Ti2CSi (P63/mmc) by DFT (PBEsol) => frequency of the lowest Γ-point optical mode (negative values denote imaginary frequencies) 122.0 1/cm
LaNi2Ga2 (I4/mmm), cell parameters taken from LaAg2Ga2 by DFT (PBEsol) => frequency of the lowest Γ-point optical mode (negative values denote imaginary frequencies) -33.02 1/cm
ScAlCO (P63mc), under uniaxial strain of +1.6% in the [1-100] direction by DFT (PBEsol) => frequency of the lowest Γ-point optical mode (negative values denote imaginary frequencies) 122.1 1/cm, Tr(κL)/3 at 300 K 22.32 W m⁻¹ K⁻¹, in-plane (⊥ c) lattice thermal conductivity at 300 K 23.86 W m⁻¹ K⁻¹, κL along the c axis at 300 K 19.24 W m⁻¹ K⁻¹, direction-averaged lattice contribution to the thermal conductivity at 300 K with every element isotopically pure 22.33 W m⁻¹ K⁻¹
ordered Mo0.375W0.625 (I-4m2) by PET-OMAD-S (machine-learned potential) => frequency of the lowest Γ-point optical mode (negative values denote imaginary frequencies) 126.8 1/cm